Computed values

## interstitial F in amorphous In-Ga-Zn oxide (In:Ga:Zn = 3:1:2), mean over sites
DFT-r2SCAN results
remark: a learned potential made the glass; not checked against measurements; a lower hop is often missed; one hop doesn't show how mobile it is
lowest Em for one F hop, q = -1: 1.03 eV

## O-site F in amorphous In-Zn mixed oxide ([In]:[Zn] = 1:3), avg. over sites
HISS results
remark: a learned potential made the glass; not checked against measurements; a lower hop is often missed; one hop doesn't show how mobile it is
lowest Em for one F hop, q = +1: 1.71 eV

## F interstitial defect in a low-density amorphous InGaZnO4 network (5.53 g cm⁻³), avg. over sites
DD-PBE0 results
remark: a learned potential made the glass; not checked against measurements; a lower hop is often missed; one hop doesn't show how mobile it is
lowest Em for one F hop, q = -1: 1.15 eV

## interstitial O in amorphous Ga-Zn-O with an Ga/Zn atomic ratio of 5/1, mean over 7 sites with 2 Ga + 1 Zn around the defect's anion
DFT-HSE06 results
remark: a learned potential made the glass; not checked against measurements; a lower hop is often missed
lowest single-hop barrier (charge -2, the spare oxide ion moves on): 1.05 eV